rhombohedral Al$_2$In$_4$P$_3$As$_3$ (space group R3, #146) by r²SCAN → lattice constant a 7.145 Å, lattice constant c 20.44 Å, density 4.580 g/cm³, mean distance to the nearest neighbour 2.497 Å, mean distance from As to its 4 nearest neighbours 2.569 Å
hexagonal WSi2 (space group P6222), Br substituting for Si, 1 in 18 by r²SCAN → lattice constant a 4.603 Å, lattice constant c 6.724 Å, mean distance from the doped site to its 10 nearest neighbours 2.729 Å, change in volume per atom 2.904 %